| crystal | symmetry | system | theory | remark | energy of formation [eV] |
|---|---|---|---|---|---|
| Zr6IrSb2 | P31m | neutral Zr-on-Sb antisite, 27-atom cell, from the pure elements | PBEsol | - | 3.05 |
| W5Nb4Ta | P4/mmm | neutral Nb on the W site (Nb_W) (site 2 of 3), 40-site supercell, all Δμ = 0 relative to the elemental phases | r2SCAN | - | 0.18 |
| CdSnO2 | P1 | neutral O vacancy (next to 3 Cd and 1 Sn), 24-atom cell, from the pure elements | GAM | doubtful: it includes the strain energy of another functional's geometry | 2.91 |
| Ga7InP7As | Cm | neutral P on the Ga site (P_Ga) (site 3 of 4), 32-site supercell, all Δμ = 0 relative to the elemental phases | LDA | doubtful: it includes the strain energy of another functional's geometry | 2.53 |
| SnGaInAu3 | P21/m | neutral missing Au atom (V_Au) (next to 3 Au, 3 Ga, 3 In and 1 Sn), 24-site supercell, all Δμ = 0 relative to the elemental phases | optB86b-vdW | doubtful: it includes the strain energy of another functional's geometry | 0.88 |
| PtNiAl2 | I-4m2 | neutral Ni vacancy, 36-atom cell, from the pure elements | LDA | doubtful: it includes the strain energy of another functional's geometry | 1.39 |
| W3NbS3Se5 | Cm | neutral missing W atom (V_W) (site 2 of 3), 24-site supercell, all Δμ = 0 relative to the elemental phases | rMS-RPBEl | doubtful: it includes the strain energy of another functional's geometry | 3.57 |
| Cr2Ti3Si3 | P63/mcm | neutral missing Si atom (V_Si), 32-site supercell, all Δμ = 0 relative to the elemental phases | WC | doubtful: it includes the strain energy of another functional's geometry | 3.60 |
| Ga4Al2PAs5 | P1 | neutral Al interstitial, 24-atom cell, from the pure elements | PBEsol | doubtful | 2.25 |
| BiPt9Hf2 | P4/mmm | neutral missing Pt atom (V_Pt) (site 1 of 4), 24-site supercell, all Δμ = 0 relative to the elemental phases | r2SCAN | - | 0.35 |
| Zn8Ir4Ca | I4/mmm | neutral missing Zn atom (V_Zn) (next to 1 Ca, 4 Ir and 5 Zn), 26-site supercell, all Δμ = 0 relative to the elemental phases | r²SCAN+SOC | doubtful: it includes the strain energy of another functional's geometry | 1.11 |
| MgIn2Ga9 | P4/mmm | neutral In vacancy, 24-atom cell, from the pure elements | HSE06 | doubtful: it includes the strain energy of another functional's geometry | 0.08 |
| Rh2LaP2 | I4/mmm | neutral P on the Rh site (P_Rh) (4-fold site), 30-site supercell, all Δμ = 0 relative to the elemental phases | r2SCAN | - | 1.70 |
| Pd5YCaSi2 | P4/mmm | neutral missing Pd atom (V_Pd) (12-fold site), 36-site supercell, all Δμ = 0 relative to the elemental phases | HSE06 | doubtful: it includes the strain energy of another functional's geometry | 2.02 |
| TiZrBa2O6 | Fm-3m | neutral F interstitial (F_i), 30-site supercell, all Δμ = 0 relative to the elemental phases | r²SCAN+D3(BJ)-ATM | doubtful: it includes the strain energy of another functional's geometry | 0.38 |
| Tl2O | R-3m | neutral missing Tl atom (V_Tl) (site 1 of 2), oxygen-rich, 24 atoms/cell | rVV10 | - | 0.58 |
| Al4PtSi | P4/mmm | neutral missing Si atom (V_Si), 24-site supercell, all Δμ = 0 relative to the elemental phases | optB88-vdW | doubtful: it includes the strain energy of another functional's geometry | 0.53 |
| SnSi3 | Cm | neutral missing Sn atom (V_Sn), tin-rich, 40 atoms/cell | r²SCAN+rVV10 | - | 2.24 |
| InSc6YN8 | C2/m | neutral missing N atom (V_N) (next to 5 Sc and 1 Y), 32-site supercell, all Δμ = 0 relative to the elemental phases | PBEsol | - | 3.61 |
| Mg14ZnSi | P-6m2 | neutral Mg vacancy (next to 10 Mg, 1 Si and 1 Zn), 32-atom cell, from the pure elements | vdW-DF2 | doubtful: it includes the strain energy of another functional's geometry | 0.41 |
| Ru3Nb5 | P4/mmm | neutral Nb on the Ru site (Nb_Ru) (site 1 of 2), ruthenium-rich, 32 atoms/cell | r²SCAN+rVV10 | doubtful: it includes the strain energy of another functional's geometry | -0.02 |
| HfZrCN | P4mm | neutral C vacancy (next to 5 Hf and 1 Zr), 48-atom cell, from the pure elements | PBEsol | - | 1.65 |
| RuV7 | Im-3m | neutral vanadium on the Ru site, ruthenium-rich, 32 atoms/cell | MS1 | doubtful: it includes the strain energy of another functional's geometry | 1.72 |
| MoSi3C4 | Pmm2 | neutral missing Mo atom (V_Mo), 32-site supercell, all Δμ = 0 relative to the elemental phases | r2SCAN | - | 2.29 |